Simulation summary

r2SCAN+rVV10 predicts that Ag2Nb2S5 (space group C2/m, no. 12) has an energy of formation of -0.84 eV/atom.

r2SCAN gives La2Co4Cu5Ag (space group Cmmm) an energy of formation of -0.04 eV/atom.

r2SCAN+rVV10 predicts that PdTe5 (space group P2/m, no. 10) has an energy of formation of -0.14 eV/atom.

r2SCAN+rVV10 gives AuSbO2 (space group C2/c, no. 15) an energy of formation of -0.84 eV/atom.